Calculated properties

With ωB97M-V/SMD//B3LYP-D4, we obtain for the first intermediate in the aqueous cleavage of the Si-N bond of SiF3-NHSiH3 (a cluster model of silicon nitride) by water (helped by H3PO4) (3 further explicit waters, etchant at 1 mol/L, associative path; at this point: adduct) a Si-O Wiberg bond order (new bond) of 0.46.
With r2SCAN-D4/SMD//B3LYP-D4 with no outer waters, we obtain for the aqueous conversion of [Mn(C2H4NO2)(OH)(H2O)3] (distorted octahedral, sextet, ligand bound by 1 amine N and 1 carboxyl O) to [Mn(C2H4NO2)(OH)(H2O)] (tetrahedral, sextet, ligand bound by 1 amine N and 1 carboxyl O) (balanced by liquid water; ligand, in any protonation state: glycinate) (remark: not checked against measurements) a standard Gibbs energy change at 25 °C of 4.4 kJ/mol.
Calculations on interstitial Br in WC (P-6m2) (another low site, Br takes a site of C and pushes that atom out, Br next to 6 W and 9 C, host C displaced off the lattice sites, 0.07 Å from the nearest ideal C site) with r²SCAN yield a vibrational energy ħω of Br in the fixed host (lowest of three modes) of 38 meV, a vibrational energy ħω of Br in the fixed host (middle of three modes) of 39 meV and a vibrational energy ħω of Br in the fixed host (highest of three modes) of 41 meV.
Calculations on near-interfacial oxygen vacancy in the Al2SiO5/GaN(0001) system (interface 1: amorphous Al2SiO5 on the (0001) Ga-terminated face of GaN, site 0.8 Å into the Al2SiO5, bonded to 2 Al + 1 Ga) with TASK (remark: one site in one model; a lower structure may be missing; the same calculation in HSE06 missed its lab check) yield a transition level above valence band of GaN (+2/+1) of 1.88 eV.
Calculations on an excess sulfur atom in a-TiSi (mean of the model structures) with r2SCAN on a learned potential's geometries (remark: one hop may have a higher saddle; an unconverged hop may be higher; a learned potential made the glass) yield a mean hop length along the easiest endless path of 1.3 Å.
With harmonic transition-state theory on r2SCAN+rVV10//rev-vdW-DF2, we obtain for the reaction Ni(tmeda)Cl2* → NiCl2* + tmeda* on Al/Ni-terminated NiAl(110) precovered with 3.0 CH3CH(CH2)CH3 per nm² (1.64 nm² cell, tmeda: tetramethylethylenediamine) (remark: the same calculation in rev-vdW-DF2 missed its lab check on clean surfaces' barriers; the path may rise further; only an estimate, as no saddle converged; may be too fast, as any rise to the separated fragments isn't counted; may be bound too weakly, as this method favours another spin) a log10 of the forward rate constant in s⁻¹ (200 °C) of 8.1, a log10 of the forward rate constant in s⁻¹ (300 °C) of 8.9 and a log10 of the forward rate constant in s⁻¹ (400 °C) of 9.4.
With RPBE//r2SCAN+rVV10, we obtain for the reaction O-H* + Ga(NEt2)3 → O-Ga(NEt2)2* + HNEt2 (first ligand exchange) on hydroxyl-covered β-Ga2O3(010) surface bearing 5.8 terminal and 5.8 bridging OH groups nm⁻² (1.37 nm² supercell) (remark: not checked against measurements) an adsorption energy before reaction (negative if bound) of 0.61 eV, a reaction energy (from the separated reactants to the separated products, at the best site found) of -0.54 eV and a reaction energy (from the separated reactants to the adsorbed products, before desorption) of 0.81 eV.
With r²SCAN, we obtain for Re-doped Cu Σ5 (310)[001] symmetric tilt grain boundary (fcc) (one segregated atom for every 0.81 nm² of boundary) (remark: this method missed its lab check) a segregation energy from a substitutional site in bulk Cu (negative if bound) (most stable site) of -0.39 eV.
With PBEsol on r2SCAN geometries, we obtain for Bi_Mo in MoC (P-6m2) (rich limits from the elemental reference phases or the onset of spontaneous vacancy formation, neglecting secondary compound phases) (remark: not checked against measurements) a solution energy (Mo-rich, Bi from bulk Bi) of 7.55 eV and a solution energy (C-rich, Bi from bulk Bi) of 7.10 eV.
Calculations on vanadium on Mo's site beside O on Se's site in free-standing monolayer 2H-MoSe2 with rev-vdW-DF2 (remark: not checked against measurements) yield a binding energy (positive if they attract) (between neutral defects) of 0.17 eV.
Calculations on a surface Ta atom (bonded to 5 N, and to 2 F and W of the adsorbate; level with the adsorbate-free surface's top heavy atom) beside intact adsorbed WF6 on adsorbate-free cubic-phase TaN(100) with structural distortion (θ = 0.65 nm⁻²) with RPBE ΔSCF on r2SCAN+rVV10 geometries (remark: its lab check passed, but had no case like this; the thin slab distorts; the surface is metastable, as it has a lower form; a lower magnetic state wasn't used; the slab is probably too thin, so it may be 0.4 eV off; its calibration, in a metal, may not carry over; a bond of the surface opens) yield a core-level Ta 4f7/2 binding energy (from the Fermi level, calibrated to one measured line) of 23.95 eV.
Calculations on Na_Sn in SnZn2O4 (P4_122) (under the most favourable growth conditions for the dopant, Δμ_Na = -2.42 eV and Δμ_Sn = -3.41 eV relative to the elemental phases) with r2SCAN with HSE06 band edges (remark: not checked against measurements) yield a formation energy with Fermi level at valence band top (charge 0) of 4.90 eV, a formation energy with Fermi level at valence band top (charge -1) of 6.53 eV, a formation energy with Fermi level at valence band top (charge -2) of 8.26 eV and a formation energy with Fermi level in mid gap of 4.89 eV.
With r2SCAN ΔSCF on r2SCAN+rVV10 geometries, we obtain for a C atom (in C9H24HfN3; bonded to 3 H and C; one of 3 alike) of the adsorbed product of the step O-H* + Hf(NEtMe)4 → O-Hf(NEtMe)3* + HNEtMe on hydroxylated wurtzite ZnO(10-10) with 3.0 terminal OH, 3.0 bridging OH and 3.0 H2O per nm² (θ = 0.75 nm⁻²) (remark: not checked against measurements; the product may have lower forms) a core-level C 1s binding-energy shift (relative to C bonded to 3 H and C in gaseous Hf(NEtMe)4) of -1.02 eV, an initial-state part of the C 1s shift (relative to C bonded to 3 H and C in gaseous Hf(NEtMe)4) of -0.04 eV and a final-state (screening) part of the C 1s shift (relative to C bonded to 3 H and C in gaseous Hf(NEtMe)4) of -0.98 eV.
Calculations on the band of the O-H stretch of OH bonded to Ru and Si (one mode per cell) at the reacting site after the step O-Ru(C5H5)* + H2O → O-Ru(OH)* + CpH (earlier: RuCp2 binds at O-H and loses Cp as CpH) on α-cristobalite SiO2(101) with a single-silanol density of 4.9 nm⁻² (1.6 nm² surface cell) with rev-vdW-DF2 (remark: not checked against measurements; the product may have lower forms) yield an infrared intensity (per cell, field normal to the surface) of 29 km/mol.
Calculations on the reaction Ge-S + HBr → Ge-Br + H-S of one molecule with one Ge-S bond in amorphous GeS2 (at one 2.22 Å bond picked as typical, with the attacked Ge bonded to 4 S, and the leaving S to 2 Ge at an angle of 106° to the bond) with PBE0-D3(BJ) on r2SCAN+rVV10 geometries (remark: barely checked against measurements; a learned potential made the glass; probably about 0.2 eV too low, to judge by coupled cluster on molecules; the highest of 2 saddles) yield a transition-state energy (relative to the free gas and the empty glass) of 0.69 eV and an activation barrier (from the molecule's lowest state beside the bond) of 1.11 eV.
With r²SCAN, we obtain for an In atom (bonded to 4 O; 3.53 Å from the defect) at an O vacancy holding two H (charge +2; as one H on metal and a hydroxyl; the missing O was bonded to 1 In, 1 Ga and 2 Zn; nearest metals Ga at 1.9 Å, Zn at 2.0 Å, In at 2.6 Å, Ga at 3.3 Å and Zn at 3.5 Å) in a-In–Ga–Zn–O with cation ratio In:Ga:Zn = 1:1:4 (remark: not checked against measurements; a learned potential made the glass; the structure isn't a minimum in HSE06; without the cell's charged background, about 0.2 eV higher per unit of positive charge; with the core hole its sign may differ) an initial-state In 1s binding-energy shift (relative to its element's mean in the defect-free film) of 0.42 eV and an initial-state In 1s binding-energy shift (relative to the same atom without the defect) of -0.11 eV.
With HSE, we obtain for La on Zr's site next to interstitial H in monoclinic ZrO2 (P21/c) (charge +1, spin 1/2, about C1 symmetry) (remark: a lower, rearranged state exists) a net spin on all the H atoms of 0.00 electrons, a net spin on all the La atoms of 0.02 electrons, a net spin on all the O atoms of 1.01 electrons and a net spin on all the Zr atoms of -0.03 electrons.
Calculations on an extra Pt atom in organosilicate glass (SiCOH) with CH2 as a quarter of its bridges (mean over cells' lowest sites) with HSE06 on r2SCAN geometries (remark: not checked against measurements; the glass is a bond-switching model) yield a transition level above valence band (+2/+1) of 0.90 eV, a transition level above valence band (+1/0) of 1.32 eV and a transition level above valence band (0/-1) of 5.19 eV.
With harmonic transition-state theory on r2SCAN+rVV10//rev-vdW-DF2, we obtain for the step with initial state CF* and final state C* + F* on Ir (100) (remark: the same calculation in rev-vdW-DF2 missed its lab check on barriers) a log10 of the forward rate constant in s⁻¹ (200 °C) of -1.5, a log10 of the forward rate constant in s⁻¹ (300 °C) of 1.1, a log10 of the forward rate constant in s⁻¹ (400 °C) of 2.9 and a log10 of the backward rate constant in s⁻¹ (300 °C, per site at unit coverages) of -0.5.
With CCSD(T)//ωB97X-D3(BJ), we obtain for the gas-phase dissociative ionization e⁻ + AsCl2(NEt2) → AsCl(NEt2) + Cl⁺ + 2 e⁻ (remark: not checked against measurements) a thermochemical threshold energy at 0 K of 16.20 eV.
Calculations on the gas-phase dissociative electron attachment e⁻ + SiCl3(NHtBu) → SiCl2(NHtBu)⁻ + Cl with CCSD(T)//ωB97X-D3(BJ) (remark: not checked against measurements) yield a thermochemical threshold energy at 0 K of 2.51 eV.
Calculations on a hydroxyl's O at interstitial H (charge -1; with two electrons trapped on metals) in a-In–Ga–Zn–O with cation ratio In:Ga:Zn = 1:1:2 with LAK on r2SCAN geometries (remark: such values missed their lab check; a learned potential made the glass; most sites may ionize in a larger cell; some sites aren't minima in HSE06; most sites include a lasting rearrangement of the glass; most sites are probably less stable than at charge +1) yield a size of the quadrupole coupling C_Q of ¹⁷O (mean over the 12 sites where it's bonded to 1 In and 2 Zn) of 5.65 MHz and a size of the quadrupole coupling C_Q of ¹⁷O (mean over the 4 sites where it's bonded to 3 Zn) of 5.02 MHz.
With G0W0@ωB97X-D3(BJ)//ωB97X-D3(BJ), we obtain for gaseous SiH2(NHtBu)2 (name: bis(tert-butylamino)silane (BTBAS)) a binding energy of occupied level 1 (counted from the highest, with levels of like energy grouped) of 8.6 eV, a binding energy of occupied level 2 (counted from the highest, with levels of like energy grouped) of 9.1 eV, a binding energy of occupied level 3 (counted from the highest, with levels of like energy grouped) of 11.5 eV, a binding energy of occupied level 4 (counted from the highest, with levels of like energy grouped) of 11.7 eV, a binding energy of occupied level 5 (counted from the highest, with levels of like energy grouped) of 12.1 eV and a binding energy of occupied level 6 (counted from the highest, with levels of like energy grouped) of 12.3 eV.
With r²SCAN, we obtain for polar o-phase Hf0.5Zr0.5O2 (Pca21, No. 29) with Se at an anion-site fraction of 6.25% (stress-free, single Hf16Zr16O60Se4 special quasirandom structure, collective polarization reversal through the nonpolar tetragonal intermediate) (remark: not checked against measurements; the tetragonal structure is no minimum here, so the path may pass by others) an energy of the reversed state relative to the start, with the dopants left in place of 6.9 meV per formula unit and a spontaneous polarization (half the charge switched along c) of 62.7 μC/cm².